| Compound | Symmetry | Case | Functional | Remark | Result |
|---|---|---|---|---|---|
| ordered Mg0.6Zn0.4O | C2/m | (100) surface plane, film thickness 8.6 Å | PBE | doubtful: the gap is so narrow that the bands may be crossed or inverted | calculated smallest direct gap 0.035 eV |
| hcp Y | P63/mmc | (11-20) surface, 3.6 Å film | PBEsol | - | surface energy 1.20 J/m2 |
| ordered AlSe0.5S0.5 | - | neutral selenium vacancy in a sheet, 36-atom simulation cell | PBEsol | doubtful | ionization energy 5.73 eV |
| SnCSi22 | P1 | - | HSE06@PBE | - | calculated band gap 0.97 eV |